DFT results

PET-OMAD-S (machine-learned potential) predicts that Al2PAs in R-3m has a single-crystal elastic constant C44 of 62.19 GPa and a Hill-averaged Poisson ratio of 0.295.